1. amorphous In-Ga-Zn oxide (In:Ga:Zn = 3:2:1), O atom (bonded to 3 In and 1 Ga; 2.78 Å from the defect) at interstitial H (charge -1; as H on metal; nearest metals In at 1.9 Å, In at 2.2 Å, In at 2.7 Å, In at 2.8 Å and Ga at 2.9 Å): HSE06 on r2SCAN geometries (remark: such values missed their lab check; a learned potential made the glass; usually not the lowest form at this charge) nuclear quadrupole coupling constant C_Q of ¹⁷O -3.24 MHz